First-principles data

compound & symmetry & system & theory & remark & ionization energy [eV] \\
\hline
AlGa$_{2}$N$_{3}$ (11-20) & P3m1 & 4.7-Å-thick slab & HSE06@PBE & - & 6.34 \\
Sn$_{2}$GeSeTe$_{2}$ (0 1 0) & P2$_{1}$/m & 6.5-Å-thick slab & HSE06@PBE & - & 4.84 \\
AgP$_{2}$BiSe$_{6}$ & R-3 & free-standing 2D crystal, 1L nanosheet & HSE06@PBE & doubtful & 6.26 \\
thenardite (Na$_{2}$SO$_{4}$) & Fddd & (0 1 0) face, 9.8-Å-thick slab & LDA & - & 6.69 \\